First-principles data

When Sr2Ag2Sn in C2/c, No. 15 is calculated with r2SCAN, the R(450 nm) is 54 %, the R(550 nm) is 57 %, the R(633 nm) is 56 % and the R(650 nm) is 56 %. When Ga4Se3 in Pnnm, No. 58 is calculated with r2SCAN, the cell volume per atom is 23.4 Å³/atom. We ran r2SCAN+rVV10 on C2H4N6O2 in C2/c, No. 15 and found that its energy above hull (E_hull) is 500 meV/atom, its cohesive energy of the solid is 4.24 eV atom⁻¹ and its crystal density is 1.81 g/cc. When Rb3Tl3CoBr8 in R-3m, No. 166 is calculated with r2SCAN+U+rVV10, the formation enthalpy is -1.26 eV atom⁻¹. When LaC2BrO6 in C2/c, No. 15 is calculated with r2SCAN + SOC, the spin splitting of the valence band is 0.00 meV, the valence-band spin-splitting coefficient α is 0.00 eV Å, the spin-orbit-induced spin splitting in the conduction band is 0.00 meV and the spin-splitting parameter α of the conduction band is 0.00 eV Å. When Hf2ON2 in P1, No. 1 is calculated with r2SCAN shifted to the HSE06 gap, the n∞ is 2.47, the ion-clamped dielectric constant is 6.12, the n at 589 nm is 2.57, the optical anisotropy Δn in the long-wavelength limit is 0.022, the birefringence at 589 nm is 0.025 and the Abbe no. is 21. We ran r2SCAN on Ag4Al3 in Immm, No. 71 and found that its computed electronic band gap is 0.00 eV. When Cu3Zn in Imm2, No. 44 is calculated with r2SCAN, the formation enthalpy is -0.06 eV atom⁻¹. As measured, Cu3Zn (phase not stated) has a formation enthalpy of -30.1 kJ/mol (298 K).